Computed values

Formula; Space group; System; Method; Remark; Average electron effective mass [m_e]
HfZr2SnS8; Cm; sheet, 2 layers; r²SCAN+D3(BJ); doubtful: differences from other cells or methods may come from unequal k-meshes, smearings or other settings; 0.39
NbVO5; P2/m; -; revPBE; -; 1.17
Sn3SiS8; C2; -; PBEsol; -; 0.42
K3NaGa6; I4mm; -; LDA; doubtful; 0.24
Ag3TeS3Cl; R3m; -; PBE; -; 0.25
Cd4Zn2TeS5; C2; -; PBEsol; -; 0.11
Y2ScLuO6; Cm; -; LDA; -; 1.52
Al3InO6; R3; -; PBE; -; 0.35